Simulation summary

compound  system  functional  remark  transition-state energy (relative to the separated reactants) [eV]
a-SiO$_2$ slab with 4.1 surface OH per nm²  reaction O-H* + Hf(NEtMe)4 → O-Hf(NEtMe)3* + HNEtMe (Hf(NEtMe)4 = tetrakis(ethylmethylamido)hafnium) at a full inhibitor layer of trimethoxy(propyl)silane (bound by Si(nPr)(OMe)3 + H* → SiC5H13O2* + CH4O; 2.8 per nm²), less one molecule per cell,, 1.45 nm² surface unit cell  r²SCAN+rVV10  not checked against measurements; from a constrained structure, not a true saddle; one patch of a glass that a learned potential made; the slab has a lower form  -1.00